{"formula": "Ba2LaCo2TaO8", "sg": "P4/mmm", "case": "neutral Co vacancy, 28-atom cell", "xc": "r²SCAN", "remark": "doubtful: the run may have ended in a false, metastable or unconverged electronic or spin state", "average DOS within approximately ±0.4 eV of the Fermi level [states/eV per atom]": 0.173, "near-E_F spin polarization [%]": -73.84, "cell spin magnetic moment [μ_B]": 7.852, "highest spin magnetic moment among all atomic sites [μ_B]": 2.405}